DFT results

We ran RPA, on RPBE's structures on the (111) surface of Pt3Al (Pm-3m) and found that its RPA adsorption energy of H is -0.61 eV, its E_ads^RPA(CO) is -1.43 eV and its ΔE_H* − ΔE_CO* at the RPA level is 0.82 eV.

We ran DFT (r2SCAN) on NaNb₆Se₈ (P3̄, no. 147) (metal: Na, role: anode) and found that its average discharge voltage to a 0.05 V cutoff vs. Na metal is 0.97 V, its sodium storage capacity with a lower cutoff voltage of 0.05 V is 332 mAh/g and its volume change on Na uptake down to 0.05 V is 137 %.